Computed values

- interstitial N at the Σ9 (221)[1-10] STGB in NiAl (CsCl type), one solute atom per 0.74 nm²: PBEsol (remark: not checked against measurements; on the faces it's nearly two separate defects; the cut leaves faces that lie above the crystal's plain ones) Rice-Wang strengthening energy per solute atom (positive = strengthening, negative = embrittling), solute in its most stable site on either fracture surface -0.91 eV